First-principles data

reaction Hf(cyclo[CCHCHCHCH])(NH)Cl* → Hf(cyclo[CCHCHCHCH])Cl* + NH* on Hf/N-terminated HfN(100) by harmonic transition-state theory on RPBE//rev-vdW-DF2 -> log10 of the forward rate constant in s⁻¹ (200 °C) -9.1, log10 of the forward rate constant in s⁻¹ (300 °C) -5.3, log10 of the forward rate constant in s⁻¹ (400 °C) -2.6, log10 of the backward rate constant in s⁻¹ (300 °C, per site at unit coverages) 6.3
the reaction Al(N(CH3)2)3* → Al(N(CH3)2)2* + N(CH3)2* on Al/Ni-terminated NiAl(110) precovered with 2.4 Me-amd per nm², 1.64 nm² cell, Me-amd: N,N'-dimethylacetamidinate by harmonic transition-state theory on RPBE//rev-vdW-DF2 (remark: the saddle has no imaginary mode on a rigid slab; may be too fast, as any rise to the separated fragments isn't counted; the reactant is unbound in this method, so this means little) -> log10 of the forward rate constant in s⁻¹ (200 °C) 1.6, log10 of the forward rate constant in s⁻¹ (300 °C) 3.6, log10 of the forward rate constant in s⁻¹ (400 °C) 5.0
bond-breaking step CH₃CH(CH₃)OH* → CH₃CH(CH₃)O* + H* on oxygen-precovered ruthenium (0001), 9.8 O nm⁻², 1.02 nm² cell by harmonic transition-state theory on r2SCAN+rVV10//rev-vdW-DF2 (remark: the same calculation in rev-vdW-DF2 missed its lab check on clean surfaces' barriers; may be too fast, as any rise to the separated fragments isn't counted) -> log10 of the forward rate constant in s⁻¹ (200 °C) -0.9, log10 of the forward rate constant in s⁻¹ (300 °C) 1.5, log10 of the forward rate constant in s⁻¹ (400 °C) 3.2
bond cleavage in CH₃CH₂I* yielding C₂H₅* and I* on the (111) facet of Rh after preadsorption of 1.9 C5H4Et per nm², 1.57 nm² cell by harmonic transition-state theory on r2SCAN+rVV10//rev-vdW-DF2 (remark: the same calculation in rev-vdW-DF2 missed its lab check on clean surfaces' barriers; the slab's lower magnetic state isn't used) -> log10 of the forward rate constant in s⁻¹ (200 °C) 9.6, log10 of the forward rate constant in s⁻¹ (300 °C) 10.2, log10 of the forward rate constant in s⁻¹ (400 °C) 10.7, log10 of the backward rate constant in s⁻¹ (300 °C, per site at unit coverages) -1.6
Co(CO)₃(NO)* → Co(CO)₃* + NO* on Al/Co-terminated CoAl(110) with 17.6 Co/nm² preadsorbed, 0.91 nm² cell by harmonic transition-state theory on r2SCAN+rVV10//rev-vdW-DF2 (remark: the same calculation in rev-vdW-DF2 missed its lab check on clean surfaces' barriers; the energy of spin polarization is rev-vdW-DF2's; it may split as it lands; no saddle was found on the path; the slab's lower magnetic state isn't used; may be too fast, as any rise to the separated fragments isn't counted) -> log10 of the forward rate constant in s⁻¹ (200 °C) 6.8, log10 of the forward rate constant in s⁻¹ (300 °C) 8.2, log10 of the forward rate constant in s⁻¹ (400 °C) 9.1
the reaction SiH2Cl2* → SiHCl2* + H* on Si-terminated CoSi2(111) precovered with 3.4 acac per nm², 1.49 nm² cell, acac: acetylacetonate by harmonic transition-state theory on optB88-vdW//rev-vdW-DF2 (remark: the same calculation in rev-vdW-DF2 missed its lab check on clean surfaces' barriers; the surface itself rearranges; the layer rearranges into a lower form than its reference; an adsorbed state may be short-lived; the layer has a lower arrangement that the search missed; counts from the reactant's rearranged layer; the top may be too high, as its layer is in a higher form than the reactant's) -> log10 of the forward rate constant in s⁻¹ (200 °C) 6.4, log10 of the forward rate constant in s⁻¹ (300 °C) 7.4, log10 of the forward rate constant in s⁻¹ (400 °C) 8.1
reaction Al(C₂H₅)* → Al* + C₂H₅* on Al-terminated Ni₂Al₃(101̄1) by harmonic transition-state theory on rev-vdW-DF2 (remark: this method missed its lab check on barriers; the barrier may be too low, as DFT didn't follow the whole path) -> log10 of the forward rate constant in s⁻¹ (200 °C) 5.5, log10 of the forward rate constant in s⁻¹ (300 °C) 6.7, log10 of the forward rate constant in s⁻¹ (400 °C) 7.6, log10 of the backward rate constant in s⁻¹ (300 °C, per site at unit coverages) 4.3
the reaction CCC* → C2* + C* on Al/Cu-terminated η2-CuAl(001) (axes b < c < a) by harmonic transition-state theory on rev-vdW-DF2 (remark: this method missed its lab check on barriers) -> log10 of the forward rate constant in s⁻¹ (200 °C) 2.2, log10 of the forward rate constant in s⁻¹ (300 °C) 4.1, log10 of the forward rate constant in s⁻¹ (400 °C) 5.5, log10 of the backward rate constant in s⁻¹ (300 °C, per site at unit coverages) 3.2
AlCl₃F* → AlCl₂F* + Cl* on the Al-terminated D0₂₃ ZrAl₃(110) surface by harmonic transition-state theory on optB88-vdW//rev-vdW-DF2 (remark: the same calculation in rev-vdW-DF2 missed its lab check on barriers; no saddle, as the path falls straight to the products) -> log10 of the forward rate constant in s⁻¹ (200 °C) 13.0, log10 of the forward rate constant in s⁻¹ (300 °C) 13.1, log10 of the forward rate constant in s⁻¹ (400 °C) 13.1, log10 of the backward rate constant in s⁻¹ (300 °C, per site at unit coverages) 8.7
reaction Cu(iPr-amd)* → Cu(CH3CH(CH2)NC(CH3)NCH(CH3)CH3)* + H* on Al-terminated θ-CuAl2(001) precovered with 0.5 iPr-amd per nm², 1.83 nm² cell, iPr-amd: N,N'-diisopropylacetamidinate by harmonic transition-state theory on rev-vdW-DF2 (remark: this method missed its lab check on clean surfaces' barriers; the surface itself rearranges; may be too fast, as any rise to the separated fragments isn't counted) -> log10 of the forward rate constant in s⁻¹ (200 °C) -1.9, log10 of the forward rate constant in s⁻¹ (300 °C) 0.5, log10 of the forward rate constant in s⁻¹ (400 °C) 2.2, log10 of the reaction probability per collision from the gas (300 °C, if the layer doesn't block it) 0.0
Si₃H₈* → SiH₃SiHSiH₃* + H* on a NiSi(111) slab (Ni/Si-terminated) with a preadsorbed EtCp coverage of 1.9 nm⁻², 1.54 nm² cell by harmonic transition-state theory on RPBE//rev-vdW-DF2 (remark: the reactant is unbound in this method, so this means little) -> log10 of the forward rate constant in s⁻¹ (200 °C) 11.7, log10 of the forward rate constant in s⁻¹ (300 °C) 11.8, log10 of the forward rate constant in s⁻¹ (400 °C) 11.9
SiClF(ads) → SiF(ads) + Cl(ads) on tetragonal MoSi₂(110) (Mo/Si termination) by harmonic transition-state theory on rev-vdW-DF2 (remark: this method missed its lab check on barriers) -> log10 of the forward rate constant in s⁻¹ (200 °C) 11.3, log10 of the forward rate constant in s⁻¹ (300 °C) 11.6, log10 of the forward rate constant in s⁻¹ (400 °C) 11.8, log10 of the backward rate constant in s⁻¹ (300 °C, per site at unit coverages) 9.3
dissociation of SiF₃N(CH₃)₂* into SiF₂N(CH₃)₂* and F* on the Si-terminated HfSi(210) surface (lattice parameters b < c < a) by harmonic transition-state theory on RPBE//rev-vdW-DF2 (remark: the barrier may be too low, as DFT didn't follow the whole path; DFT didn't follow the whole path; the reactant is unbound in this method, so this means little) -> log10 of the forward rate constant in s⁻¹ (200 °C) 7.6, log10 of the forward rate constant in s⁻¹ (300 °C) 8.4, log10 of the forward rate constant in s⁻¹ (400 °C) 8.9
SiH₂I₂* dissociation into SiHI₂* and H* on Si-terminated Mo₃Si(110) with 17.0 preadsorbed O atoms per nm², 1.35 nm² cell by harmonic transition-state theory on r2SCAN+rVV10//rev-vdW-DF2 (remark: the same calculation in rev-vdW-DF2 missed its lab check on clean surfaces' barriers; the surface itself rearranges; the layer rearranges into a lower form than its reference; it may split as it lands; the layer has a lower arrangement that the search missed; the barrier may be too high, as the path starts above the reactants' lowest state; the saddle has no imaginary mode on a rigid slab; counts from the reactant's rearranged layer; the top may be too high, as its layer is in a higher form than the reactant's; the search may have missed a lower arrangement of the layer; may include a further rebuilding of the surface; the saddle is mainly another motion than the bond's breaking) -> log10 of the forward rate constant in s⁻¹ (200 °C) -2.5, log10 of the forward rate constant in s⁻¹ (300 °C) 0.0, log10 of the forward rate constant in s⁻¹ (400 °C) 1.8
reaction MoH2(EtCp)2* → MoH2(cyclo[C(CH2CH2)CHCHCHCH])(EtCp)* + H* on Mo(110) precovered with 9.1 NH per nm², 1.75 nm² cell by harmonic transition-state theory on rev-vdW-DF2 (remark: this method missed its lab check on clean surfaces' barriers; the layer rearranges into a higher form than its reference, and a lower one may exist; an adsorbate's ring lies on the surface, and has nearly left its metal; the layer has a lower arrangement that the search missed; the program warned about an electronic state; may be too fast, as any rise to the separated fragments isn't counted) -> log10 of the forward rate constant in s⁻¹ (200 °C) 1.1, log10 of the forward rate constant in s⁻¹ (300 °C) 3.0, log10 of the forward rate constant in s⁻¹ (400 °C) 4.3
SiI₃CH₃* → SiI₂CH₃* + I* on the Si-terminated Mo₅Si₃(110) surface by harmonic transition-state theory on RPBE//rev-vdW-DF2 (remark: DFT didn't follow the whole path; the reactant is unbound in this method, so this means little) -> log10 of the forward rate constant in s⁻¹ (200 °C) 9.2, log10 of the forward rate constant in s⁻¹ (300 °C) 9.8, log10 of the forward rate constant in s⁻¹ (400 °C) 10.3
decomposition of SiClOCH(CH₃)₂* into SiOCH(CH₃)₂* and Cl* over Si/Ti-terminated TiSi₂(131) in the C54 phase (lattice constants ordered a < b < c) by harmonic transition-state theory on RPBE//rev-vdW-DF2 (remark: no saddle, and the path may rise further) -> log10 of the forward rate constant in s⁻¹ (200 °C) 12.3, log10 of the forward rate constant in s⁻¹ (300 °C) 12.4, log10 of the forward rate constant in s⁻¹ (400 °C) 12.4, log10 of the backward rate constant in s⁻¹ (300 °C, per site at unit coverages) 7.0
decomposition of chemisorbed or physisorbed CH₃O to surface-bound CH₃ and O on Al/Ru-terminated RuAl(110) by harmonic transition-state theory on RPBE//rev-vdW-DF2 -> log10 of the forward rate constant in s⁻¹ (200 °C) 0.4, log10 of the forward rate constant in s⁻¹ (300 °C) 2.5, log10 of the forward rate constant in s⁻¹ (400 °C) 3.9, log10 of the backward rate constant in s⁻¹ (300 °C, per site at unit coverages) -1.9
the reaction CH3CH2OH* → CH3CHOH* + H* on Ir(111) precovered with 2.9 CH2CHCH2 per nm², 1.03 nm² cell by harmonic transition-state theory on r2SCAN+rVV10//rev-vdW-DF2 (remark: the same calculation in rev-vdW-DF2 missed its lab check on clean surfaces' barriers) -> log10 of the forward rate constant in s⁻¹ (200 °C) 4.4, log10 of the forward rate constant in s⁻¹ (300 °C) 5.7, log10 of the forward rate constant in s⁻¹ (400 °C) 6.7, log10 of the backward rate constant in s⁻¹ (300 °C, per site at unit coverages) 2.7
reaction Al(CH3)3* → Al(CH3)2* + CH3* on Al-terminated γ-TiAl(110) precovered with 17.5 Al per nm², 1.37 nm² cell by harmonic transition-state theory on optB88-vdW//rev-vdW-DF2 (remark: the same calculation in rev-vdW-DF2 missed its lab check on clean surfaces' barriers; an adsorbed state may be short-lived) -> log10 of the forward rate constant in s⁻¹ (200 °C) 12.5, log10 of the forward rate constant in s⁻¹ (300 °C) 12.6, log10 of the forward rate constant in s⁻¹ (400 °C) 12.6, log10 of the backward rate constant in s⁻¹ (300 °C, per site at unit coverages) 10.0
SiH₂Cl₂(ads) → SiHCl₂(ads) + H(ads) on Si-terminated NiSi₂(111), PF₃-precovered at 1.7 nm⁻², 1.15 nm² cell by harmonic transition-state theory on optB88-vdW//rev-vdW-DF2 (remark: the same calculation in rev-vdW-DF2 missed its lab check on clean surfaces' barriers; an adsorbed state may be short-lived) -> log10 of the forward rate constant in s⁻¹ (200 °C) 7.6, log10 of the forward rate constant in s⁻¹ (300 °C) 8.4, log10 of the forward rate constant in s⁻¹ (400 °C) 8.9, log10 of the backward rate constant in s⁻¹ (300 °C, per site at unit coverages) 1.3
formation of Mo(CO)₄* and NH₂* from Mo(NH₂)(CO)₄* on the Mo/N-terminated (001) facet of β-phase Mo₂N by harmonic transition-state theory on optB88-vdW//rev-vdW-DF2 (remark: the same calculation in rev-vdW-DF2 missed its lab check on barriers; a ligand is bound by another atom than usual) -> log10 of the forward rate constant in s⁻¹ (200 °C) 5.0, log10 of the forward rate constant in s⁻¹ (300 °C) 6.5, log10 of the forward rate constant in s⁻¹ (400 °C) 7.6
SiI₃OCH₃* dissociation into SiI₂OCH₃* and I* on Si-terminated NbSi₂(101̄2) with 11.7 preadsorbed O atoms per nm², 1.53 nm² cell by harmonic transition-state theory on rev-vdW-DF2 (remark: this method missed its lab check on clean surfaces' barriers; the surface itself rearranges; the layer has a lower arrangement that the search missed; the layer rearranges into a higher form than its reference, and a lower one may exist; may include a further rebuilding of the surface) -> log10 of the forward rate constant in s⁻¹ (200 °C) 5.4, log10 of the forward rate constant in s⁻¹ (300 °C) 6.7, log10 of the forward rate constant in s⁻¹ (400 °C) 7.6
reaction Al(CH₃)₂* + RhCl₃* → Al(CH₃)₂Cl* + RhCl₂* on the Al/Rh-terminated RhAl(110) surface by harmonic transition-state theory on rev-vdW-DF2 (remark: this method missed its lab check on barriers; close to its periodic image, so may depend on the cell's size; no saddle, as the path falls straight to the products) -> log10 of the forward rate constant in s⁻¹ (200 °C, per site at unit coverages) 11.5, log10 of the forward rate constant in s⁻¹ (300 °C, per site at unit coverages) 11.6, log10 of the forward rate constant in s⁻¹ (400 °C, per site at unit coverages) 11.6, log10 of the backward rate constant in s⁻¹ (300 °C, per site at unit coverages) 3.8